{"compound": "C1 N1 Ta1 W1", "space_group": "R3m, rhombohedral", "method": "WC", "remark": "doubtful: it includes the strain energy of another functional's geometry", "formation energy per atom [eV atom⁻¹]": -0.4}
{"compound": "Al5 Cu1 Pt1", "space_group": "Cm, monoclinic", "method": "GGA-PBEsol", "formation energy per atom [eV atom⁻¹]": -0.3}